Computed values

| crystal | space group | case | method | remark | result | expt. |
|---|---|---|---|---|---|---|
| Nb2WRuC4 (niobium tungsten ruthenium carbide) | P3m1, trigonal | - | DFT-r2SCAN | - | V/N 10.8 Å3/atom | - |
| In4Te3S | Pm | - | AM05 | doubtful: it includes the strain energy of another functional's geometry | mixing enthalpy with respect to Pnnm InS and Pnnm InTe 21.03 meV per atom | - |
| Sn4PbGeSi2 | Cm | -1.5% biaxial strain in the (001) plane | DFT-r2SCAN | - | mean density of states in a window of roughly ±0.2 eV centred on E$_{F}$ 0.075 states/eV per atom; E$_{strained}$ − E$_{unstrained}$ 4.062 meV per atom; mean in-plane stress (negative in compression) -1.463 GPa | - |
| monoclinic LuAcO$_{3}$ | Cm | - | DFT-HSE06 | doubtful: the cell's symmetry or starting geometry may have kept it from a lower structure | computed band-gap energy 5.18 eV | - |
| tetragonal AlAg$_{2}$LaMg | I$\bar{4}$m2 | - | HSEsol | - | frequency of the lowest Γ-point optical mode (negative values denote imaginary frequencies) 83.44 1/cm | - |
| monoclinic MgTe | C2/m | - | B3PW91 | - | computed band-gap energy 3.13 eV | MgTe (zincblende, F-43m): band gap 3.4 eV (direct, low temperature) |
| monoclinic PbPdS$_{4}$ | C2/m | - | r2SCAN+D3(BJ) | - | V/N 21.0 Å3/atom | - |
| orthorhombic Al$_{2}$BaTe$_{4}$ | Cccm | - | DFT-r2SCAN | doubtful | m$_{h}$* (harmonic average over directions) 0.645 m_e | - |
| monoclinic VP$_{2}$ | C2/m | ε_[001] = +1.6%, uniaxial | DFT-r2SCAN | - | V/N 13.8 Å3/atom | - |
| tetragonal AgCoTi | I4mm | - | DFT-r2SCAN | doubtful: differences from other cells or methods may come from unequal k-meshes, smearings or other settings | frequency of the lowest Γ-point optical mode (negative values denote imaginary frequencies) 142.3 1/cm | - |
| tetragonal CuIrMg$_{4}$ | I422 | - | DFT-r2SCAN | - | frequency of the lowest Γ-point optical mode (negative values denote imaginary frequencies) 87.40 1/cm | - |
| orthorhombic AuRbH$_{2}$I$_{4}$ | I222 | keeping the RbAgH$_{2}$I$_{4}$ lattice | HISS | - | computed band-gap energy 3.59 eV | - |
| cubic Mo$_{2}$RuNb | F$\bar{4}$3m | - | PET-OMAD-S (machine-learned potential) | without LO-TO splitting | maximum zone-center phonon frequency (no LO-TO splitting) 223 1/cm | - |
| half-Heusler BiCoZr | - | - | PET-OMat-S (machine-learned potential) | - | ΔE$_{f}$ -0.42 eV atom⁻¹ | - |
| tetragonal Pt$_{2}$B | P4/mmm | - | PBEsol+SOC | - | mean density of states in a window of roughly ±0.4 eV centred on E$_{F}$ 0.312 states/eV per atom | - |
| cubic ordered PtGe$_{0.5}$Si$_{0.5}$ | Fm$\bar{3}$m | - | DFT-PBEsol | - | mean density of states in a window of roughly ±0.2 eV centred on E$_{F}$ 0.377 states/eV per atom; mean Fermi velocity ⟨v$_{F}$⟩ 8.984 10⁵ m/s; arithmetic mean of the Voigt and Reuss shear moduli 16.66 GPa; Young's modulus (Voigt–Reuss–Hill average) 48.53 GPa; elastic stiffness coefficient c$_{11}$ 207.5 GPa; elastic stiffness coefficient c$_{12}$ 177.5 GPa | - |